{"formula": "an isolated pair of neutral Si and Zr atoms", "case": "lowest electronic state found, classical scattering by the repulsive part of the potential, by centre-of-mass energy", "xc": "scalar-relativistic LDA", "remark": "not checked against measurements", "transport cross section at 100 eV [Å²]": 3.80, "transport cross section at 300 eV [Å²]": 2.25, "transport cross section at 1000 eV [Å²]": 1.08, "transport cross section at 3000 eV [Å²]": 0.510}
{"formula": "pair of neutral Y and Zr atoms in vacuum", "case": "lowest electronic state obtained, classical binary collision, repulsive part of the potential only, energy in the centre-of-mass frame", "xc": "scalar-relativistic LDA", "remark": "not checked against measurements", "transport cross section at 100 eV [Å²]": 4.82, "transport cross section at 300 eV [Å²]": 3.07, "transport cross section at 1000 eV [Å²]": 1.65, "transport cross section at 3000 eV [Å²]": 0.856}
{"formula": "an isolated pair of neutral Mo and La atoms", "case": "lowest electronic state found, classical scattering by the repulsive part of the potential, by centre-of-mass energy", "xc": "scalar-relativistic ωB97M-V", "remark": "not checked against measurements", "transport cross section at 100 eV [Å²]": 5.20, "transport cross section at 300 eV [Å²]": 3.46, "transport cross section at 1000 eV [Å²]": 1.95, "transport cross section at 3000 eV [Å²]": 1.06}
{"formula": "pair of neutral Ti and Zn atoms in vacuum", "case": "lowest electronic state obtained, classical binary collision, repulsive part of the potential only, energy in the centre-of-mass frame", "xc": "scalar-relativistic MP2", "remark": "not checked against measurements", "transport cross section at 100 eV [Å²]": 3.43, "transport cross section at 300 eV [Å²]": 2.03, "transport cross section at 1000 eV [Å²]": 1.05, "transport cross section at 3000 eV [Å²]": 0.544}
{"formula": "pair of neutral Cr and Lu atoms in vacuum", "case": "lowest electronic state obtained, classical binary collision, repulsive part of the potential only, energy in the centre-of-mass frame", "xc": "scalar-relativistic LDA", "remark": "not checked against measurements", "transport cross section at 100 eV [Å²]": 3.81, "transport cross section at 300 eV [Å²]": 2.50, "transport cross section at 1000 eV [Å²]": 1.46, "transport cross section at 3000 eV [Å²]": 0.797}
{"formula": "pair of neutral Al and Ni atoms in vacuum", "case": "lowest electronic state obtained, classical binary collision, repulsive part of the potential only, energy in the centre-of-mass frame", "xc": "scalar-relativistic ωB97M-V", "remark": "not checked against measurements", "transport cross section at 100 eV [Å²]": 2.80, "transport cross section at 300 eV [Å²]": 1.70, "transport cross section at 1000 eV [Å²]": 0.825, "transport cross section at 3000 eV [Å²]": 0.379}
{"formula": "pair of neutral Mn and Ta atoms in vacuum", "case": "lowest electronic state obtained, classical binary collision, repulsive part of the potential only, energy in the centre-of-mass frame", "xc": "scalar-relativistic LDA", "remark": "not checked against measurements", "transport cross section at 100 eV [Å²]": 3.72, "transport cross section at 300 eV [Å²]": 2.52, "transport cross section at 1000 eV [Å²]": 1.50, "transport cross section at 3000 eV [Å²]": 0.830}
{"formula": "an isolated pair of neutral Fe and Hg atoms", "case": "lowest electronic state found, classical scattering by the repulsive part of the potential, by centre-of-mass energy", "xc": "scalar-relativistic ωB97M-V", "remark": "not checked against measurements", "transport cross section at 100 eV [Å²]": 4.65, "transport cross section at 300 eV [Å²]": 2.88, "transport cross section at 1000 eV [Å²]": 1.62, "transport cross section at 3000 eV [Å²]": 0.901}
{"formula": "pair of neutral Na and Cs atoms in vacuum", "case": "lowest electronic state obtained, classical binary collision, repulsive part of the potential only, energy in the centre-of-mass frame", "xc": "scalar-relativistic LDA", "remark": "not checked against measurements", "transport cross section at 100 eV [Å²]": 3.91, "transport cross section at 300 eV [Å²]": 2.25, "transport cross section at 1000 eV [Å²]": 1.13}
{"formula": "pair of neutral Ag and Hg atoms in vacuum", "case": "lowest electronic state obtained, classical binary collision, repulsive part of the potential only, energy in the centre-of-mass frame", "xc": "scalar-relativistic CCSD(T)", "remark": "not checked against measurements", "transport cross section at 100 eV [Å²]": 5.79}
{"formula": "an isolated pair of neutral Si and Au atoms", "case": "lowest electronic state found, classical scattering by the repulsive part of the potential, by centre-of-mass energy", "xc": "scalar-relativistic ωB97M-V", "remark": "not checked against measurements", "transport cross section at 100 eV [Å²]": 4.00, "transport cross section at 300 eV [Å²]": 2.52, "transport cross section at 1000 eV [Å²]": 1.33, "transport cross section at 3000 eV [Å²]": 0.671}
{"formula": "pair of neutral Se and Ta atoms in vacuum", "case": "lowest electronic state obtained, classical binary collision, repulsive part of the potential only, energy in the centre-of-mass frame", "xc": "scalar-relativistic LDA", "remark": "not checked against measurements", "transport cross section at 100 eV [Å²]": 4.71, "transport cross section at 300 eV [Å²]": 3.03, "transport cross section at 1000 eV [Å²]": 1.71, "transport cross section at 3000 eV [Å²]": 0.959}
{"formula": "pair of neutral In and Au atoms in vacuum", "case": "lowest electronic state obtained, classical binary collision, repulsive part of the potential only, energy in the centre-of-mass frame", "xc": "scalar-relativistic PBE0", "remark": "not checked against measurements", "transport cross section at 100 eV [Å²]": 5.76, "transport cross section at 300 eV [Å²]": 3.78, "transport cross section at 1000 eV [Å²]": 2.17, "transport cross section at 3000 eV [Å²]": 1.22}
{"formula": "pair of neutral Mg and Cd atoms in vacuum", "case": "lowest electronic state obtained, classical binary collision, repulsive part of the potential only, energy in the centre-of-mass frame", "xc": "scalar-relativistic LDA", "remark": "not checked against measurements", "transport cross section at 100 eV [Å²]": 3.67, "transport cross section at 300 eV [Å²]": 2.20, "transport cross section at 1000 eV [Å²]": 1.08, "transport cross section at 3000 eV [Å²]": 0.516}
{"formula": "pair of neutral Cr and Ag atoms in vacuum", "case": "lowest electronic state obtained, classical binary collision, repulsive part of the potential only, energy in the centre-of-mass frame", "xc": "scalar-relativistic CCSD(T)", "remark": "not checked against measurements; less sure, as one determinant describes the pair poorly", "transport cross section at 100 eV [Å²]": 4.09, "transport cross section at 300 eV [Å²]": 2.51, "transport cross section at 1000 eV [Å²]": 1.39, "transport cross section at 3000 eV [Å²]": 0.733}
{"formula": "pair of neutral Co and Kr atoms in vacuum", "case": "lowest electronic state obtained, classical binary collision, repulsive part of the potential only, energy in the centre-of-mass frame", "xc": "scalar-relativistic CCSD(T)", "remark": "not checked against measurements; less sure, as one determinant describes the pair poorly", "transport cross section at 100 eV [Å²]": 3.76, "transport cross section at 300 eV [Å²]": 2.36, "transport cross section at 1000 eV [Å²]": 1.31, "transport cross section at 3000 eV [Å²]": 0.663}
{"formula": "homonuclear pair of neutral gallium atoms in isolation", "case": "lowest electronic state obtained, classical binary collision, repulsive part of the potential only, energy in the centre-of-mass frame", "xc": "scalar-relativistic MP2", "remark": "not checked against measurements", "transport cross section at 100 eV [Å²]": 3.64, "transport cross section at 300 eV [Å²]": 2.33}
{"formula": "pair of neutral Be and F atoms in vacuum", "case": "lowest electronic state obtained, classical binary collision, repulsive part of the potential only, energy in the centre-of-mass frame", "xc": "scalar-relativistic ωB97M-V", "remark": "not checked against measurements", "transport cross section at 100 eV [Å²]": 1.15, "transport cross section at 300 eV [Å²]": 0.528, "transport cross section at 1000 eV [Å²]": 0.177, "transport cross section at 3000 eV [Å²]": 0.0559}
{"formula": "pair of neutral Xe and Ba atoms in vacuum", "case": "lowest electronic state obtained, classical binary collision, repulsive part of the potential only, energy in the centre-of-mass frame", "xc": "scalar-relativistic PBE0", "remark": "not checked against measurements", "transport cross section at 100 eV [Å²]": 7.08, "transport cross section at 300 eV [Å²]": 4.19, "transport cross section at 1000 eV [Å²]": 2.21, "transport cross section at 3000 eV [Å²]": 1.16}
{"formula": "an isolated pair of neutral Ne and Ta atoms", "case": "lowest electronic state found, classical scattering by the repulsive part of the potential, by centre-of-mass energy", "xc": "scalar-relativistic PBE0", "remark": "not checked against measurements", "transport cross section at 100 eV [Å²]": 3.27, "transport cross section at 300 eV [Å²]": 1.94, "transport cross section at 1000 eV [Å²]": 1.02, "transport cross section at 3000 eV [Å²]": 0.508}
{"formula": "pair of neutral Si and Cu atoms in vacuum", "case": "lowest electronic state obtained, classical binary collision, repulsive part of the potential only, energy in the centre-of-mass frame", "xc": "scalar-relativistic Hartree-Fock", "remark": "not checked against measurements", "transport cross section at 100 eV [Å²]": 2.85, "transport cross section at 300 eV [Å²]": 1.75, "transport cross section at 1000 eV [Å²]": 0.878, "transport cross section at 3000 eV [Å²]": 0.409}
{"formula": "an isolated pair of neutral Mn and Nb atoms", "case": "lowest electronic state found, classical scattering by the repulsive part of the potential, by centre-of-mass energy", "xc": "scalar-relativistic ωB97M-V", "remark": "not checked against measurements", "transport cross section at 100 eV [Å²]": 3.48, "transport cross section at 300 eV [Å²]": 2.30, "transport cross section at 1000 eV [Å²]": 1.34, "transport cross section at 3000 eV [Å²]": 0.695}
{"formula": "pair of neutral Ga and Xe atoms in vacuum", "case": "lowest electronic state obtained, classical binary collision, repulsive part of the potential only, energy in the centre-of-mass frame", "xc": "scalar-relativistic PBE0", "remark": "not checked against measurements", "transport cross section at 100 eV [Å²]": 4.89, "transport cross section at 300 eV [Å²]": 3.00, "transport cross section at 1000 eV [Å²]": 1.67, "transport cross section at 3000 eV [Å²]": 0.873}
{"formula": "an isolated pair of neutral Co and Zn atoms", "case": "lowest electronic state found, classical scattering by the repulsive part of the potential, by centre-of-mass energy", "xc": "scalar-relativistic r2SCAN", "remark": "not checked against measurements", "transport cross section at 100 eV [Å²]": 3.45, "transport cross section at 300 eV [Å²]": 2.14, "transport cross section at 1000 eV [Å²]": 1.12, "transport cross section at 3000 eV [Å²]": 0.582}